AgCo2Te4 (silver cobalt telluride) (Fd-3m) | DFT (r2SCAN) | mean atoms-in-molecules (AIM) basin volume for Ag 24.1 Å³ | mean atoms-in-molecules (AIM) basin volume for Co 12.4 Å³ | mean atoms-in-molecules (AIM) basin volume for Te 28.9 Å³